compound, system, method, remark, axial ¹⁰⁷Ag hyperfine coupling b (A∥ = a + 2b) [MHz]
zincite (zinc oxide), "Ag_Zn–Li_Zn pair, charge 0, spin 1, about Cs symmetry, nucleus: Ag with 4 O at 2.10 to 2.12 Å, part of the defect and with the most spin", DD-PBE0 on HSE06 geometries, "transition-metal guests' couplings missed their lab check; the orbital term is left out, and may be large", -8.13